Simulation summary

B₄PN₃ (Imm2, #44) by HSE06 (remark: doubtful: it includes the strain energy of another functional's geometry) => enthalpy of formation -0.7 eV per atom
MgCdZn₃Te₅ (Cm, #8) by r2SCAN-L (remark: doubtful: it includes the strain energy of another functional's geometry) => enthalpy of formation -0.6 eV per atom
Y₈GaSe₄S₃ (R3̄m, #166) by r2SCAN+D3(BJ) => enthalpy of formation -2.1 eV per atom
Cs₂RbMnO₄ (Imm2, #44) by r2SCAN+rVV10 (remark: doubtful: it includes the strain energy of another functional's geometry) => enthalpy of formation -1.9 eV per atom
Mg₂Sc₂Zr (I4/mmm, #139) by HSE06 (remark: doubtful: it includes the strain energy of another functional's geometry) => enthalpy of formation -0.1 eV per atom
Cs₂ZnCl₅ (P4/mmm, #123) by SevenNet-l3i5 (machine-learned potential) => enthalpy of formation -1.4 eV per atom
Zr₃Ti₃Sn₂Si (P6̄2m, #189) by PET-MAD-S 1.6 (machine-learned potential) => enthalpy of formation -0.7 eV per atom
Pb₂Cd₂SnSe₅ (R3̄m, #166) by HSE06 (remark: doubtful: it includes the strain energy of another functional's geometry) => enthalpy of formation -0.6 eV per atom
Zr₃RhCu₂Al₃ (P6̄2m, #189) by PBEsol => enthalpy of formation -0.6 eV per atom
In₄AlP₂Sb₃ (Cm, #8) by HSE06 => enthalpy of formation -0.3 eV per atom
Au₂GaSn₂ (Cmc2₁, #36) by r2SCAN+SOC (remark: doubtful: it includes the strain energy of another functional's geometry) => enthalpy of formation -0.1 eV per atom
RhCoPt₂ (R3̄m, #166) by LDA (remark: doubtful: it includes the strain energy of another functional's geometry) => enthalpy of formation 0.0 eV per atom